Within DFT (r2SCAN), diffusion of the pair of substitutional Cu and a vacancy on Ti sites along the Σ13 (510)[001] symmetric tilt grain boundary in rock-salt TiN (remark: not checked against measurements) is found to have a segregation energy from the same defect in bulk TiN (negative if bound) of -1.42 eV.